Computed values

According to HSE06, Ge substituting for B in a sheet of BSb (1 in 16) has an ionization potential of 5.10 eV.

At the GGA-PBE level, an ultrathin sheet of Sb2Se2Te [R3m, no. 160] (1-layer) (remark: doubtful) shows an ionization potential of 5.49 eV.

According to LDA, the (110) surface of rock-salt ScN [Fm-3m] (12.7 Å film) has an ionization potential of 3.60 eV.

At the LDA level, YZnAsO(100) [P4/nmm, no. 129] (film thickness 5.9 Å) shows an ionization potential of 3.68 eV.

At the HSE06 level, KLaTiO4(100) [P4/nmm, no. 129] (film thickness 5.7 Å) shows an ionization potential of 5.08 eV.

At the GGA-PBEsol level, lithium gallium telluride(11-20) [R3m, no. 160] (film thickness 4.3 Å) shows an ionization potential of 5.90 eV.

At the PBEsol+D3(BJ) level, ordered InP0.6Sb0.4(100) [Imm2, no. 44] (film thickness 6.5 Å) shows an ionization potential of 4.92 eV.

According to LDA, the (110) surface plane of hafnon (hafnium silicate) (film thickness 9.4 Å) has an ionization potential of 8.13 eV.

At the HSE06@PBE level, Cd3SeTe2(100) [Imm2, no. 44] (film thickness 4.5 Å) shows an ionization potential of 5.91 eV.

At the GGA-PBE level, Zn6SSe5(010) [Cm, no. 8] (film thickness 6.0 Å) shows an ionization potential of 5.79 eV.

According to GGA-PBEsol, nitrogen-site carbon (C_{N}) in a sheet of boron nitride (site fraction 1/16) has an ionization potential of 5.56 eV.

According to HSE06@PBE, the (110) surface plane of orthorhombic tridymite (silica) [C2221, no. 20] (film thickness 13.0 Å) has an ionization potential of 7.82 eV. Measurements on SiO2 (amorphous) find an ionisation energy of 9.4 eV.

According to GGA-PBEsol, the (0001) surface of CaMg2Bi2 [P-3m1] (15.2 Å film) has an ionization potential of 3.80 eV.

According to optB86b-vdW, the (11-20) surface of PbCdSSe [R3m] (8.2 Å film) has an ionization potential of 5.02 eV.

According to HSE06@PBE, a (10-10) thin film of indium nitride (approx. thickness 12 Å, Ga instead of the outermost In) has an ionization potential of 6.11 eV.

At the GGA-PBEsol level, an ultrathin sheet of LuTlPI (remark: doubtful) shows an ionization potential of 5.28 eV.